charge-compensated Cr-doped tetragonal Hf0.5Zr0.5O2 (P42/nmc) with Cr on 12.5% of cation sites and vacancies on 3.12% of O sites, zero external stress, random alloy modelled by one Hf14Zr14Cr4O62 SQS by HSE06 on r²SCAN+rVV10 geometries (remark: not checked against measurements; the tetragonal cell is distorted, and is tetragonal only on average) -> HOMO offset relative to the polar orthorhombic Pca2_1 phase, with levels aligned at the anions 0.17 eV, CBM relative to the polar Pca21 phase's CBM, anion-aligned 0.25 eV
monoclinic (P21/c) Hf0.75Zr0.25O2 with Gd on 6.25% of the cation sites and compensating vacancies on 1.56% of the O sites, stress-free, one quasi-random Hf23Zr7Gd2O63 cell by HSE06 on r²SCAN+rVV10 geometries (remark: not checked against measurements; 4f levels left out) -> HOMO offset relative to the polar orthorhombic Pca2_1 phase, with levels aligned at the anions 0.05 eV, CBM relative to the polar Pca21 phase's CBM, anion-aligned 0.46 eV
tetragonal (P42/nmc) HfO2 with Si on 6.25% of the cation sites and Sn on 6.25% of the cation sites, stress-free, one quasi-random Hf28Si2Sn2O64 cell by HSE06 on r²SCAN+rVV10 geometries (remark: not checked against measurements; the polar phase is strongly distorted; the tetragonal cell is distorted, and is tetragonal only on average) -> HOMO offset relative to the polar orthorhombic Pca2_1 phase, with levels aligned at the anions -0.10 eV, CBM relative to the polar Pca21 phase's CBM, anion-aligned -0.52 eV
tetragonal P42/nmc phase of ZrO2 with Sr on 3.12% of the cation sublattice, 1.56% of O sites vacant for charge compensation and a further 3.12% vacant without compensation, zero external stress, random alloy modelled by one Zr31SrO61 SQS by HSE06 on r²SCAN+rVV10 geometries (remark: not checked against measurements) -> HOMO offset relative to the polar orthorhombic Pca2_1 phase, with levels aligned at the anions 0.53 eV, CBM relative to the polar Pca21 phase's CBM, anion-aligned 0.41 eV
Si/Ce co-doped orthorhombic Pbcn HfO2 with 6.25% Si and 6.25% Ce on the cation sites, zero external stress, random alloy modelled by one Hf28Si2Ce2O64 SQS by HSE06 on r²SCAN+rVV10 geometries (remark: not checked against measurements) -> HOMO offset relative to the polar orthorhombic Pca2_1 phase, with levels aligned at the anions -0.07 eV, CBM relative to the polar Pca21 phase's CBM, anion-aligned -0.36 eV
Sc/V co-doped orthorhombic Pbcn HfO2 with 6.25% Sc and 6.25% V on the cation sites, zero external stress, random alloy modelled by one Hf28Sc2V2O64 SQS by HSE06 on r²SCAN+rVV10 geometries (remark: not checked against measurements) -> HOMO offset relative to the polar orthorhombic Pca2_1 phase, with levels aligned at the anions -0.30 eV, CBM relative to the polar Pca21 phase's CBM, anion-aligned 0.19 eV
charge-compensated Tm-doped tetragonal HfO2 (P42/nmc) with Tm on 12.5% of cation sites and vacancies on 3.12% of O sites, zero external stress, random alloy modelled by one Hf28Tm4O62 SQS by HSE06 on r²SCAN+rVV10 geometries (remark: not checked against measurements; the tetragonal cell is distorted, and is tetragonal only on average; 4f levels left out) -> HOMO offset relative to the polar orthorhombic Pca2_1 phase, with levels aligned at the anions -0.11 eV, CBM relative to the polar Pca21 phase's CBM, anion-aligned 0.44 eV